Computed values

formula	space group	theory	result
Li<sub>2</sub>CaGe	P6<sub>3</sub>/mmc	r2SCAN	formation energy per atom -0.36 eV/atom
silver bismuth sulfide (AgBiS<sub>2</sub>)	R-3m	r²SCAN+rVV10	modulus of rigidity 21 GPa; Young modulus 59 GPa
TlRuO<sub>3</sub>	R-3	r2SCAN	density 7.00 g/cm3; energy above the convex hull of competing phases -6 meV atom⁻¹; cohesion energy 4.43 eV/atom
Ba<sub>4</sub>SbI<sub>5</sub>	Cmmm	r²SCAN+rVV10	weight loss as iodine in the first decomposition step 9.7 %